Simulation summary

Zn$_{10}$Si$_{9}$As$_{12}$P$_{4}$Te$_{4}$ (I-4), gap: HSE06, wavelength: 800, thickness: 500; r²SCAN with spin-orbit coupling, by independent particles and with the shift to HSE06's gap, at 800 nm; real part of the refractive index at 800 nm including spin-orbit effects (provided the direct gap exceeds the photon energy) 3.40; refractive-index anisotropy Δn at 800 nm (when below the direct energy gap, including spin-orbit effects) 0.022